First-principles data

gaseous SbH2(OSiMe3), name: dihydrido(trimethylsiloxo)antimony
functional: ωB97X-D3(BJ)
q_Hirshfeld(Sb): 0.37 e
Hirshfeld net atomic charge of each hydrogen atom bonded only to the central antimony atom: -0.06 e
Hirshfeld charge on the trimethylsiloxo ligand: -0.24 e

gaseous SbCl3(NMe3)⁺, doublet, in loosely held pieces, cation of: trichloro(trimethylamine)antimony
functional: ωB97X-D3(BJ)
q_Hirshfeld(Sb): 0.58 e
Hirshfeld net atomic charge on each chlorine: -0.15 e
Hirshfeld spin population on the Sb atom: 0.00
integrated spin density on each Cl atom (Hirshfeld partitioning): 0.00